First-principles data

compound & case & theory & ∠(O–Os–O)_max [deg] \\
\hline
gaseous OsO3F & name: fluorotrioxoosmium & ωB97X-D3(BJ) & 118 \\